First-principles data

crystal & space group & case & functional & remark & result \\
\hline
T2-MgAl$_2$C$_2$ & - & Mg on the Al site (MgAl) & r²SCAN with HSE06 band edges & further charges may be stable & (0/-) CTL above the VBM 0.24 eV; (0/-) CTL below the CBM 2.25 eV \\
La3NbO4Se2F2 & Pnma & - & DFT-r2SCAN & - & ΔH$_f$ -3.40 eV/atom \\
Sc-W-Mn compound Sc$_2$WMn$_3$ & C2/m & (20$\bar{1}$) slab, top layer half a layer of W, then Sc & DFT-r2SCAN & - & site-projected magnetic moment of the outermost W atoms 0.27 μB \\
SrCu$_4$SbP$_2$ & P4/mmm & (102) slab, top layer Cu, then P & DFT-r2SCAN & - & surface energy σ 0.62 J/m2 \\